A neutral hydrogen vacancy (VH) in trigonal BaRb$_{3}$H$_{5}$ in P$\bar{3}$m1 was studied in DFT (r2SCAN), where its formation energy of a vacancy of the most electronegative species equals 0.94 eV and its change in total supercell magnetisation on introducing a vacancy equals 1 Bohr magnetons.